Calculated properties

RbLaW2O8 (rubidium lanthanum tungstate) (space group C2/m, No. 12), substitutional vanadium impurity at the W site, Wyckoff 4i, x = 0.3, y = 0, z = 0.07, growth conditions giving the defect its lowest formation energy; r2SCAN with HSE06 band edges; formation energy with the Fermi level at midgap 0.83 eV
BaZrN2 (space group P4/nmm, No. 129), substitutional Ho impurity at the Ba site (Ho_Ba), defect formation energy minimized over growth conditions; r2SCAN with HSE06 band edges (remark: further charges may be stable); formation energy with the Fermi level at midgap 0.79 eV
Y3TaO7 (space group C2221), interstitial Ta, in the growth that favours it most; r2SCAN with HSE06 band edges; formation energy with the Fermi level at midgap -0.98 eV
Ba2HfO4 (space group I4/mmm, No. 139), substitutional Al impurity at the Hf site (Al_Hf), defect formation energy minimized over growth conditions; r2SCAN with HSE06 band edges (remark: further charges may be stable); formation energy with the Fermi level at midgap 0.03 eV
BaZr(BO3)2 (barium zirconium borate) (space group R-3, No. 148), substitutional vanadium impurity at the Zr site, defect formation energy minimized over growth conditions; r2SCAN with HSE06 band edges; formation energy with the Fermi level at midgap 0.76 eV
MgZn7O8 (space group P3m1), interstitial H, in the growth that favours it most; r2SCAN with HSE06 band edges; formation energy with the Fermi level at midgap 0.41 eV
alpha-aluminium oxide (space group R-3c, No. 167), substitutional Ta impurity at the Al site (Ta_Al), defect formation energy minimized over growth conditions; r2SCAN with HSE06 band edges; formation energy with the Fermi level at midgap 1.89 eV
tetragonal zircon BiVO4 (space group I41/amd), interstitial V, in the growth that favours it most; r2SCAN with HSE06 band edges (remark: further charges may be stable); formation energy with the Fermi level at midgap -0.14 eV
double perovskite tricalcium tungstate, substitutional Cl impurity at the O site (Cl_O), 4e position (0.26, 0.73, 0.43), grown under conditions most conducive to this defect; r2SCAN with HSE06 band edges (remark: further charges may be stable); formation energy with the Fermi level at midgap 0.26 eV
BaZrO3 (BZO) (space group R-3c, No. 167), H interstitial (H_i), defect formation energy minimized over growth conditions; r2SCAN with HSE06 band edges; formation energy with the Fermi level at midgap 0.84 eV
double perovskite Ba2MgMoO6, substitutional La impurity at the Ba site (La_Ba), defect formation energy minimized over growth conditions; r2SCAN with HSE06 band edges (remark: further charges may be stable); formation energy with the Fermi level at midgap -1.14 eV
In(NO3)3 (indium(III) nitrate) (space group Cc, No. 9), substitutional Mg impurity at the In site (Mg_In), reservoirs: phases into which the host would decompose; r2SCAN with HSE06 band edges (remark: further charges may be stable); formation energy with the Fermi level at midgap 0.49 eV
Ba2LaTaO6 (space group C2/m), interstitial H, in the growth that favours it most; r2SCAN with HSE06 band edges; formation energy with the Fermi level at midgap 0.70 eV
BaGa2Si2O8 (space group C2/c, No. 15), substitutional La impurity at the Ba site (La_Ba), defect formation energy minimized over growth conditions; r2SCAN with HSE06 band edges (remark: further charges may be stable); formation energy with the Fermi level at midgap 0.00 eV
Al2Si2O7 (space group C2/c, No. 15), substitutional Ti impurity at the Al site (Ti_Al), defect formation energy minimized over growth conditions; r2SCAN with HSE06 band edges; formation energy with the Fermi level at midgap 0.45 eV
YInO3 (space group P63cm), In on Y's site, site 4b at 1/3 2/3 0.04, in the growth that favours it most; r2SCAN with HSE06 band edges; formation energy with the Fermi level at midgap 0.58 eV